formula	space group	case	theory	remark	result
trigonal Hf2Ta2S5Se3	P3m1	under 1.5 GPa	r2SCAN meta-GGA	-	DOS near E_F (about ±0.4 eV) 0.328 states/eV per atom
tetragonal Rh4AuMg3	I4_1/amd	under 5 GPa	DFT (PBEsol)	-	DOS near E_F (about ±0.4 eV) 0.815 states/eV per atom
CaCrNiAs2	I-4m2	spins parallel	DFT-LDA	-	DOS near E_F (about ±0.4 eV) 0.685 states/eV per atom; electron spin polarization in an energy window around E_F -6.46 %; largest atomic spin magnetic moment 1.128 μ_B
tetragonal Ca4Zn2N2BiSb	P4/mmm	P4/mmm ordered phase, 100% dissimilar pairs	DFT (PBEsol)	-	DOS near E_F (about ±0.4 eV) 0.123 states/eV per atom; energy relative to the ordered I4/mmm structure -0.881 meV per atom
Ba3Nb2HfO9	P-3m1	-	MS-B86bl	-	DOS near E_F (about ±0.4 eV) 0.242 states/eV per atom
tetragonal CuSn2O3	P4mm	-1.5% strain applied along the [110] axis	rev-vdW-DF2	-	DOS near E_F (about ±0.4 eV) 0.277 states/eV per atom; E_strain 2.056 meV per atom; stress along the uniaxial loading direction (positive for tension) -2.531 GPa
rhombohedral PuO	R-3m	-	PBEsol+SOC	doubtful	DOS near E_F (about ±0.4 eV) 1.598 states/eV per atom
orthorhombic elemental tin	Cmcm	(001) in-plane biaxial strain of -3%	r2SCAN+D3(BJ)	-	DOS near E_F (about ±0.4 eV) 0.060 states/eV per atom; E_strain 19.98 meV per atom; average in-plane stress (σ_xx + σ_yy)/2 (tensile > 0) -2.899 GPa
hexagonal W3NbSe8	P-6m2	-	SG4	-	DOS near E_F (about ±0.4 eV) 0.237 states/eV per atom
rhombohedral Fe8Al3	R-3m	spin-paired calculation	WC	-	DOS near E_F (about ±0.4 eV) 2.037 states/eV per atom
MoIr	Pnma	-	r2SCAN meta-GGA	-	DOS near E_F (about ±0.4 eV) 0.753 states/eV per atom
NiPtAuZn	P4/mmm	no spin	AM05	-	DOS near E_F (about ±0.4 eV) 0.961 states/eV per atom